Rh4 Ti1 Zn3 (P4/mmm, #123)
functional: PET-OMAD-S (machine-learned potential)
formation enthalpy: -0.62 eV atom⁻¹